Q: What does r2SCAN give for substitutional Zr on the W site in amorphous Ta40W35Si25 (mean over sites) (remark: not checked against measurements; a learned potential made the glass; only 2 sites gave a value)?
A: The energy of substitution with Zr and W chemical potentials taken from the bulk elements is -0.11 eV.

Q: What does r2SCAN give for Ti on Mg's site next to interstitial H in MgO [Fm-3m] (charge -1, C3v symmetry, atom: the defect's H, with 1 Ti, 3 Mg and 4 O as neighbours)?
A: The largest wavenumber from the one-atom partial Hessian (rest of the lattice frozen) is 1960 cm⁻¹, the second-highest vibrational wavenumber from the single-atom partial Hessian (all other atoms frozen) is 1597 cm⁻¹ and the lowest principal Einstein frequency of the atom with the rest of the lattice held fixed is 1596 cm⁻¹.

Task: estimate the HSE06 result for W_Al in alpha-alumina [R-3c] (net spin 2 μB at charge -1 and 1 μB at charge -2) (remark: one charge is never the lowest (negative U); a lower state was found; such values missed their lab check).
Answer: relaxation energy in charge state -1, from the equilibrium geometry of charge state -2 2.58 eV, electron–phonon coupling strength (Huang–Rhys factor) in charge state -1, from the geometry of charge state -2 69, effective vibrational energy ħΩ of the charge -1 state along the -1/-2 configuration coordinate 34 meV, relaxation energy in charge state -2, from the equilibrium geometry of charge state -1 1.09 eV, electron–phonon coupling strength (Huang–Rhys factor) in charge state -2, from the geometry of charge state -1 27 and effective vibrational energy ħΩ of the charge -2 state along the -1/-2 configuration coordinate 30 meV

Task: estimate the DD-PBE0 on HSE06 geometries result for Pt_Zr in monoclinic zirconia (charge +1, spin 1/2, about C1 symmetry, nucleus: Pt with 6 O at 1.93 to 2.10 Å, part of the defect, 1.93 Å from the atom with the most spin) (remark: transition-metal guests' couplings missed their lab check; much of the isotropic part may be the PAW potential's error; the orbital term is left out, and may be large).
Answer: average of the three principal values of the ¹⁹⁵Pt hyperfine tensor -551 MHz

Q: What does r2SCAN on HSE06 geometries give for the (V_N + Ge_Ga) complex in gallium nitride (charge +1, spin 1/2, about C3v symmetry, nucleus: Ga with 3 N at 1.94 Å, 3.19 Å from the atom with the most spin, mean of 3 alike) (remark: the isotropic part lacks core polarization; in a test radical the isotropic part was over 25% off the all-electron value)?
A: The gallium-69 contact hyperfine constant is 294 MHz and the dipolar hyperfine coupling T(⁶⁹Ga) (A∥ = A_iso + 2T) is 16.8 MHz.

Q: What does r2SCAN give for a Zn atom (bonded to 5 O; to 4 O without the defect; 2.42 Å from the defect) at interstitial H (charge -1; as a hydroxyl; nearest metals Zn at 2.4 Å, Zn at 2.4 Å, Zn at 2.4 Å, Ga at 2.6 Å and In at 2.7 Å) in amorphous mixed oxide of indium, gallium and zinc in the atomic proportions 5:1:6 (remark: such values missed their lab check; a learned potential made the glass; it may ionize in a larger cell; metals trap two of the electrons, and in HSE06 such forms are almost never as stable as charge +1; includes a lasting rearrangement of the glass)?
A: The zinc-67 quadrupolar coupling C_Q is 12.9 MHz and the ηQ is 0.44.

Task: estimate the HSE06 result for La_Hf in o-hafnium oxide [Pca21] (net spin 2 μB at charge +1 and 1 μB at charge 0, in a metastable form at charge 0) (remark: the same atoms are lower as another defect; such energies were too low in their lab check).
Answer: vertical emission energy for recombination of a conduction band electron with the defect in charge state +1 4.08 eV and vertical photoionization energy for hole emission from charge state +1 2.01 eV

Task: estimate the r2SCAN+rVV10 result for a surface O atom (bonded to H and 3 La; donating an H bond to S; 0.7 Å below the adsorbate-free surface's top heavy atom) beside reacted H2S (split into SH (on La) and H (on O)) on hydroxylated (0001) slab of hexagonal La2O3 (OH coverage: 10.0 nm⁻²) (coverage 0.83 per nm²) (remark: one of several forms of this termination; the surface is metastable, as it has a lower form; other products may be lower).
Answer: O-H bond distance 0.98 angstrom, shortest O–La bond 2.42 angstrom, O-La bond length (max) 2.55 angstrom and length of the hydrogen bond donated to sulfur, measured between H and the acceptor 2.35 angstrom

Q: What does PBE0-D3(BJ)/SMD//B3LYP-D4 give for water-induced rupture of the Ge–Ge bond in the model germanium cluster GeH(GeH3)(OH)-GeH3 with the aid of NH3 in aqueous medium (3 further explicit waters, etchant at 1 mol/L, associative path) (remark: this method missed its lab check)?
A: The reactant-complex free energy at 25 °C, referenced to the free reactants is 15.4 kJ/mol, the Gibbs free energy at 25 °C of adduct intermediate Int1 referenced to the infinitely separated reactants is 56.5 kJ/mol, the Gibbs free energy of TS2 (Ge–Ge bond cleavage) relative to the separated reactants at 25 °C is 101.5 kJ/mol, the second-intermediate free energy referenced to the free reactants (bond broken, entering group bonded to the centre, 25 °C) is 82.3 kJ/mol, the relative Gibbs energy of the third transition state (hydrogen transfer, 25 °C, separated reactants = 0) is 107.0 kJ/mol and the G(product complex) − G(separated reactants) at 25 °C is 24.6 kJ/mol.

Task: estimate the r2SCAN result for Rh migration by the vacancy mechanism in TiTaN2 [I41/amd] (an ordered alloy, on N's site, paired with a vacancy of N) (remark: not checked against measurements; activation energies built on it missed their lab check).
Answer: 3D migration barrier 2.58 eV and maximum saddle-point energy of the dopant-moving jumps, with the lowest dopant–vacancy pair as zero 1.21 eV

Q: What does RPBE//r2SCAN+rVV10 give for the ligand transfer F* + B(NMe2)3 → NMe2* + BF(NMe2)2, which hands NMe2 to a top La atom (originally bonded to 9 F) on LaF3(0001) (1.33 nm² cell) (remark: r2SCAN+rVV10 missed its lab check on barriers; a higher saddle may lie on the way; a lower path may exist; other bonds change too)?
A: The activation energy Ea, referenced to the adsorbed state is 2.05 eV, the transition state energy with respect to the separated reactants is 2.67 eV, the ETS − E_products(ads) is 0.27 eV and the overall activation barrier including product desorption (maximum energy increase from any state to a subsequent one) is 2.67 eV.

Q: What does HSE06 give for a Si vacancy near the interface of SiO2 on Si0.75Ge0.25(110) strained to Si (8.7 Å into the Si0.75Ge0.25 from interface 1, at a site bonded to 4 Si) (remark: one site in one model; the defect moves or rebonds away from this site; its rebonding leaves an atom further out short of a bond)?
A: The integrated spin density in charge state -3 is 1 μB, the minimum Si–Si distance across the vacancy (q = -3) is 2.36 angstrom and the Hirshfeld spin moment of the Si atom carrying the most spin, charge state -3 is 0.19 μB.